OH adsorbed on Co(0001) precovered with 1 ML H in fcc hollows, molecular adsorption, coverage 1.19 nm⁻²
functional: RPBE
remark: at best metastable, as a reacted form is lower in r2SCAN+rVV10; a bond of the surface opens
shortest bond from adsorbate O to surface Co: 2.04 angstrom